Q: What does DFT (PBEsol) give for the band of the Sn-O stretch of OH bonded to Sn (one mode per cell) at the reacting site after the step Sn-O-H* + HfCl4 → Sn-O-HfCl3* + HCl (earlier: SnCl4 binds at O-H and loses Cl as HCl, then H2O replaces the grafted group's Cl with OH, releasing HCl (three times)) on α-cristobalite SiO2(101) with a single-silanol density of 4.9 nm⁻² (computational cell 1.6 nm² in area) (remark: not checked against measurements; the product may have lower forms; rough, from few k-points)?
A: The IR intensity per cell summed over both in-plane directions is 41 km/mol.